DFT results

Cs2GeCl5Br (space group I4mm), +1.6% uniaxial strain along [110] by hybrid DFT (HSE06) -> theoretical lowest direct band-gap energy E<sub>dir</sub> 3.211 eV